Computed values

MnO (I-4m2)
functional: GGA-PBE
highest spin moment of any atom: 4.037 Bohr magnetons
experiment: MnO (Fm-3m): ordered moment = 5 μB (for Mn, neutron diffraction)

B1 yttrium antimonide
functional: LDA
density of states within about 0.2 eV of the Fermi energy: 0.146 states/eV per atom

hexagonal ThNi2H2 (P6/mmm)
functional: GGA-PBEsol
incompressibility: 149 GPa

SnHfO$_4$ (Cmmm, No. 65)
functional: HSE06@PBE
calculated bandgap energy: 4.4 eV

Pb$_3$MgO$_4$ (I4mm, No. 107)
functional: LDA
calculated minimum direct band gap: 2.188 eV

SnCdS$_2$ (P4mm, No. 99)
functional: MS2
remark: doubtful
density of states within about 0.2 eV of the Fermi energy: 0.094 states/eV per atom

NbAu$_3$Se$_4$ (P$\bar{4}$3m, No. 215)
functional: GGA-PBE
calculated density: 7.226 g cm⁻³
average nearest-neighbour interatomic distance: 2.554 angstrom
lattice parameter a: 6.125 angstrom
⟨d$_{NN}$⟩ (Au site, 4-fold coordination): 2.611 angstrom

GaInAs$_2$ (R$\bar{3}$m, No. 166), using the InGaTe$_2$ cell parameters
functional: GGA-PBEsol
lowest optical-branch frequency at the BZ center (negative for an imaginary mode): -65.90 cm^-1